r2SCAN run on amorphous InGaZnO4, Zn atom (bonded to 5 O; 3.44 Å from the defect) at interstitial H (charge -1; as H on metal; nearest metals Zn at 1.7 Å, Ga at 1.9 Å, In at 3.0 Å, In at 3.3 Å and Zn at 3.4 Å) (remark: not checked against measurements; a learned potential made the glass; usually not the lowest form at this charge; without the cell's charged background, about 0.2 eV higher per unit of positive charge; with the core hole its sign may differ) finished: initial-state Zn 1s binding-energy shift (relative to its element's mean in the defect-free film) = -0.32 eV, initial-state Zn 1s binding-energy shift (relative to the same atom without the defect) = -0.12 eV